r2SCAN predicts that hexagonal Mg2PtSi in P63/mmc, #194 has a mean phonon frequency (Mg) of 244 cm-1, a mean phonon frequency (Pt) of 102 cm-1 and a mean phonon frequency (Si) of 274 cm-1. r²SCAN+U predicts that triclinic BaFe2(PO4)2 in P1, #1 (remark: without LO-TO splitting) has a highest zone-center phonon of 1168 cm-1.